Calculated properties

Q: What does DFT-LDA give for a neutral oxygen self-interstitial in rutile-type IrO$_{2}$ (cell size N$_{atoms}$ = 24)?
A: The mean density of states in a window of roughly ±0.4 eV centred on E$_{F}$ is 0.459 states/eV per atom.

Q: What does SevenNet-l3i5+D3(BJ) (machine-learned potential) give for the monoclinic AgAsO$_{2}$(0 0 1) surface (C2, #5) (6.3-Å-thick slab)?
A: The surface energy σ is 0.49 J m⁻².

Q: What does PET-MAD-S 1.6 (machine-learned potential) give for orthorhombic Cd$_{2}$HgSTe$_{2}$ (Imm2, #44)?
A: The atomic volume is 31.9 Å^3/atom.

Task: estimate the TPSS result for the orthorhombic ordered Sn$_{0.5}$Ge$_{0.5}$O$_{2}$(1 0 0) surface (Cmmm, #65) (12.9-Å-thick slab).
Answer: computed minimum direct band gap 0.967 eV